amorphous HfO2 with 6.7 F per nm², reaction F* + MoOCl4 → Cl* + MoOFCl3, 1.19 nm² cell, gas at 10 Pa by transition-state theory on HSE06-D3(BJ)//r2SCAN+rVV10 (remark: not checked against measurements; one patch of a glass that a learned potential made; the slab has a lower form; with estimated vibrations) => E_a for desorption of the gaseous product (Arrhenius, 250 °C) 1.61 eV, log10 of the first-order rate constant for desorption of the gaseous product in s⁻¹ at 250 °C 2.9